DFT results

r2SCAN+rVV10 gives GaN(10-10), with one OH on each top Ga and one H on each top N, after replacing 1.0 OH per nm² by Cl (0.99 nm² cell) (remark: from a provisional projection) an average ICOHP of the Cl-Ga bonds for added Cl coordinated to 1 Ga of -6.58 eV and a ⟨ICOBI⟩(Cl–Ga), added Cl, CN_Ga = 1 of 0.81.